gaseous MgH(NEt2)⁺, doublet, cation of: (diethylamido)hydridomagnesium
functional: ωB97X-D3(BJ)
Mg-H distance (center to ligand): 1.663 Å
Mg-N distance: 2.060 Å
H-Mg-N angle: 180 degrees

an intermediate of the gas-phase ligand exchange ScCp2Cl + Al(CH3)3 → Sc(CH3)CpCl + Al(CH3)2Cp, singlet, with both the old and the new bonds
functional: PW6B95-D3(BJ)//ωB97X-D3(BJ)
remark: not checked against measurements
enthalpy at 298 K relative to the separated reactants: -44.0 kJ/mol

Ru [#194], ordered alloy with calcium at a site fraction x = 1/16 on the ruthenium sublattice, electrically neutral P-6m2 cell of Ru15Ca, tensile test along [0001], fully relaxed apart from the imposed strain
functional: r2SCAN
remark: run without spin, though a magnetic state lies lower at the highest stress
transverse strain (along [2-1-10], at 15% tensile strain): -2.8 %
transverse strain (along [2-1-10], at 17.5% tensile strain): -3.2 %
transverse strain (along [2-1-10], at 20% tensile strain): -3.6 %

Si2H6* → SiH3SiH2* + H* step on a CoSi(100) slab with Co/Si termination and 3.2 Me-amd per nm² already adsorbed, 1.56 nm² cell, Me-amd: N,N'-dimethylacetamidinate
functional: RPBE//rev-vdW-DF2
remark: the layer rearranges into a lower form than its reference; the layer has a lower arrangement that the search missed
reverse activation barrier from the separately adsorbed products: 0.65 eV

gas-phase formation of Zn(NH2)2 and C2H6 from Zn(C2H5)(NH2) and NH3 by protonolysis
functional: PBE0-D3(BJ)//ωB97X-D3(BJ)
remark: the same calculation in ωB97M-V missed its lab check on activation energies
activation enthalpy at 298 K (from separated reactants, singlet path): 95.3 kJ/mol

3C-GaP, Ta atom occupying a Ga lattice site, net magnetization 1 μB (q = +1), 2 μB (q = 0)
functional: r2SCAN
mass-weighted displacement ΔQ between the charge states (+1/0): 1.09 amu^½ Å
largest displacement of an atom between the charge states (+1/0): 0.04 Å

Zn at an Ta site in a-Ir45Ta55, averaged over sites
functional: r2SCAN
remark: a learned potential made the glass
Bader charge of Zn: -0.04 e
Bader volume of Zn: 12.2 Å³
magnetic moment of Zn: 0 μB
distance from Zn to its nearest atom: 2.58 Å

Al1 Ga1 Sb2 [#115], K in an interstitial position, chemically ordered alloy, growth conditions giving the lowest formation energy, Δμ(K) = -1.03 eV with respect to elemental K
functional: r2SCAN+rVV10 with HSE06 band edges
remark: a lower state may be missing; not checked against measurements
formation energy with Fermi level at valence band top (charge +1): 1.59 eV
formation energy with Fermi level in mid gap: 2.13 eV

(50-51) twin–matrix interface in TaN (structure type WC)
functional: PBEsol + Landauer transport
remark: the same calculation in r2SCAN missed its lab check on pure metals' clean boundaries; a lower structure may exist; sensitive to the cell, as the crystal has few channels
specific resistance: 80.7 fΩ m²
mean electron reflection probability: 78.4 %
Landauer conductance per area: 0.009720 ×10¹⁵ S/m²

gaseous Ni(C2H4), name: (ethylene)nickel
functional: G0W0@ωB97X-D3(BJ)//ωB97X-D3(BJ)
remark: not checked against measurements
binding energy of occupied level 7 (counted from the highest, with levels of like energy grouped): 14.3 eV
binding energy of occupied level 8 (counted from the highest, with levels of like energy grouped): 15.5 eV
binding energy of occupied level 9 (counted from the highest, with levels of like energy grouped): 19.1 eV
binding energy of occupied level 10 (counted from the highest, with levels of like energy grouped): 23.7 eV

(0001) face of beta-Si3N4 carrying 6.0 NH2 sites and 6.0 NH sites per nm², band of the Si-N stretch of NH2 bonded to Si (2 modes per cell) at the reacting site before the step N-H* + SiMe2(NMe2)2 → N-SiMe(NMe2)2* + CH4, simulation cell of 1.5 nm²
functional: PBEsol
remark: not checked against measurements; rough, from few k-points
infrared intensity (per cell, summed over both in-plane directions): 250 km/mol

reaction Rh(CH2CHCHCH2)(Cp)* → Rh(CH2CHCCH2)(Cp)* + H* on Rh(111) precovered with 12.7 H per nm², A = 1.57 nm²
functional: harmonic transition-state theory on r2SCAN+rVV10//rev-vdW-DF2
remark: the same calculation in rev-vdW-DF2 missed its lab check on clean surfaces' barriers; an adsorbate's ring lies on the surface, and has nearly left its metal; an adsorbed state may be short-lived; the barrier may be too high, as the path starts above the reactants' lowest state; the slab's lower magnetic state isn't used; may be too fast, as any rise to the separated fragments isn't counted
log10 of the forward rate constant in s⁻¹ (200 °C): -2.9
log10 of the forward rate constant in s⁻¹ (300 °C): -0.1
log10 of the forward rate constant in s⁻¹ (400 °C): 1.9

unfunctionalized RuAl(110), ordered monolayer of the carboxylic acid C5H10O2 (R-COOH → RCOO* + ½ H2, R = butyl)
functional: r2SCAN+rVV10 on rev-vdW-DF2 geometries
remark: this kind of calculation missed its lab check; r2SCAN+rVV10's magnetism here may be an artefact
packing density with the lowest energy per molecule (out of 3.19, 3.99 and 5.32): 3.19 molecules/nm²

hydroxylated m-HfO2(-111) with 2.3 terminal and 2.3 bridging OH per nm², reaction O-H* + TiF4 → O-TiF3* + HF (first ligand exchange), simulation cell of area 1.31 nm²
functional: r2SCAN+rVV10
remark: not checked against measurements
adsorption energy before reaction (negative if bound): -3.05 eV
reaction energy (from the separated reactants to the separated products): -1.92 eV
reaction energy (from the separated reactants to the adsorbed products, before desorption): -2.62 eV
desorption energy of the gaseous product: 0.70 eV

In-Ga-O in the amorphous phase (In:Ga at. ratio 1:2), O atom (bonded to 2 In and 1 Ga; 3.02 Å from the defect) at an O vacancy holding one H (charge -1; as H on metal; the missing O was bonded to 3 Ga; nearest metals Ga at 2.0 Å, Ga at 2.0 Å, Ga at 2.6 Å, In at 3.2 Å and Ga at 3.3 Å)
functional: r2SCAN
remark: such values missed their lab check; a learned potential made the glass; metals trap two of the electrons, and in HSE06 such forms are almost never as stable as charge +1
quadrupole coupling C_Q of ¹⁷O: 5.39 MHz
field-gradient asymmetry η: 0.20

zinc-blende GaAs, Sn atom occupying a Ga lattice site paired with a C atom occupying an As lattice site, charge 0, atom: As with 3 Ga at 2.46 to 2.48 Å and 1 Sn at 2.64 Å, 2.6 Å from the defect
functional: HSE06 ΔSCF on r2SCAN geometries
remark: such values missed their lab check; one k-point can split like atoms by about 0.3 eV
core-level As 3d binding-energy shift (relative to the perfect crystal): 0.18 eV